DFT results

According to PBEsol, ordered Ba0.5Sr0.5PbSe2 [P2/m, monoclinic] has a Debye temperature Θ_D from the average sound velocity of 210.8 K. According to r2SCAN, Cs2PtSb2 [Cmcm] has a Debye temperature Θ_D from the average sound velocity of 101.5 K. According to PBEsol, InScAl2N4 [P3m1] has a Debye temperature Θ_D from the average sound velocity of 541.0 K. At the HSE06 level, Cu3P2O8 [P-1, triclinic] (remark: not the ground state) shows a Debye temperature Θ_D from the average sound velocity of 472.6 K. At the PBEsol level, ordered Hf1.5Ti0.5O [C2/m, monoclinic] shows a Debye temperature Θ_D from the average sound velocity of 424.8 K. At the PBEsol level, CdCa2Ba [Cmcm, orthorhombic] shows a Debye temperature Θ_D from the average sound velocity of 152.9 K. At the r2SCAN level, Sn4Ag2Cu [C2/m, monoclinic] shows a Debye temperature Θ_D from the average sound velocity of 190.9 K. According to PBEsol, CuTi2Hf [P4/mmm, tetragonal] has a Debye temperature Θ_D from the average sound velocity of 327.7 K.